DFT results

With DD-RSH-CAM, we obtain for a neutral Se vacancy defect (site 1 of 3) in Cs2GeSe4 in #2 (supercell of 28 atoms) a calculated largest gap near EF of 3.225 eV and a calculated energy of the lowest unoccupied state relative to the highest occupied state of 3.225 eV. With BEEF-vdW, we obtain for a Pt4Ag(10-11) slab in #166 (slab thickness = 9.5 Å) a DOS near EF (about ±0.2 eV) of 1.361 states/eV per atom. Calculations on Pd6InBi2 in P-62m with MACE-MPA-0 (machine-learned potential) yield a G_VRH of 24.88 GPa, a Hill-averaged Young's modulus of 69.46 GPa, a c11 of 153.7 GPa, a c12 of 104.1 GPa, a c13 of 93.59 GPa and a c33 of 123.5 GPa. With HSE03, we obtain for a HfNiGe(110) slab in #216 (slab thickness = 10.2 Å) (remark: doubtful: it includes the strain energy of another functional's geometry) a surface energy per unit area of 2.36 J/m^2. With HSE, we obtain for a SrAgAl2Si(100) slab in #44 (slab thickness = 6.3 Å) an E_vac − EF of 3.79 eV. Calculations on a neutral Zn-on-Al antisite (13-fold site) in FeZn2Al6 in #189 (27-atom supercell, elemental reference states) with r²SCAN yield a defect formation enthalpy ΔHf of 0.26 eV. Calculations on a neutral Al vacancy defect in InGaAlN3 in #156 (supercell of 24 atoms) with r²SCAN yield a net spin magnetisation per cell of 3 Bohr magnetons and a largest single-site spin moment (m_max) of 0.593 Bohr magnetons. With GGA-PBEsol, we obtain for a MoCoSi(110) slab in #216 (slab thickness = 7.8 Å) a total magnetic moment per atom of 0.00 μ_B/atom. Calculations on a SrMoO4(001) slab in #14 (slab thickness = 10.5 Å) with GGA-PBEsol (remark: doubtful: the cell isn't fully relaxed) yield a surface energy per unit area of 0.33 J/m^2. With r²SCAN, we obtain for a neutral V vacancy (next to 13 V and 1 Zn) in V7Zn in R-3m (32-atom cell) a mean outward relaxation of the nearest neighbours around the defect of -0.037 Å and a displacement d_max of the most displaced host atom of 0.346 Å. Calculations on the (10-10) surface of Sr6AlSb2 in P-62m (22.4 Å film) with GGA-PBEsol yield a ⟨dNN⟩ of 3.332 Å, a distance between the top and bottom atomic planes of the slab of 21.07 Å and a shortest nearest-neighbor distance of 3.190 Å. With revTPSS, we obtain for substitutional W on the Ru site in Ba3ZrRu2O9 in #194 (substituted fraction x = 1/4) (remark: doubtful: it includes the strain energy of another functional's geometry) a substitution energy E_sub of -3.92 eV.